Formula & Case & Method & Remark & Quadrupole coupling C_Q of ¹⁷O [MHz] \\
\hline
a-InGaZnO$_4$ obtained at a quenching rate of 270 K ps⁻¹ & O atom (bonded to 1 In and 2 Ga; 2.20 Å from the defect) at an O vacancy (charge 0; the missing O was bonded to 2 In and 1 Ga; nearest metals In at 1.7 Å, In at 1.8 Å, Ga at 2.4 Å, Ga at 3.5 Å and In at 3.7 Å) & HSE06 on r²SCAN geometries & such values missed their lab check; a learned potential made the glass; includes a lasting rearrangement of the glass & 5.54 \\